Simulation summary

When Ru<sub>2</sub>Al<sub>3</sub> in I4/mmm, No. 139 is calculated with PBEsol on rescaled r2SCAN geometries (remark: not checked against measurements), the bulk ballistic conductance per unit area along [100] at 300 K is 0.493 ×10¹⁵ S/m².